Simulation summary

| Compound | Symmetry | Theory | Bulk modulus [GPa] |
|---|---|---|---|
| O2 Zr3 | R$\bar{3}$c | SevenNet-l3i5 (machine-learned potential) | 228 |
| As8 Sc3 Y5 | R$\bar{3}$m | PET-OMAD-S (machine-learned potential) | 79 |
| La2CoPtO6 | P21/c | r2SCAN meta-GGA | 171 |
| ordered In$_{0.5}$Al$_{0.5}$S | C2/m | SevenNet-0 (machine-learned potential) | 12 |
| A15 Ti$_{3}$Pt | - | HSE06 hybrid DFT | 176 |
| MgSn4Te5 | R-3m | DFT (PBEsol) | 47 |
| Au2 Cu1 In1 | I4/mmm | DFT (PBEsol) | 138 |
| In2 La4 O1 | I4/mmm | r2SCAN meta-GGA | 56 |
| NaMg2AlSe4 | I-42m | MACE-MPA-0 (machine-learned potential) | 39 |
| Fe1 Mn1 Ni3 Pt1 | P4mm | DFT (PBEsol) | 189 |
| ordered Mg$_{0.75}$Zn$_{0.25}$S$_{0.75}$Te$_{0.25}$ | Pm | DFT (PBEsol) | 55 |
| SnSi3Ge4C8 | Fmm2 | DFT (PBEsol) | 191 |
| Ti6AlAs2 | P-62m | MACE-MPA-0 (machine-learned potential) | 165 |
| Ag2Nb2Se5S | Amm2 | PET-OMAD-S (machine-learned potential) | 80 |
| Zn4SnPbTe8 | Amm2 | PET-OMAD-S (machine-learned potential) | 34 |
| Ag1 Cu1 Mg1 | P4/nmm | DFT (PBEsol) | 88 |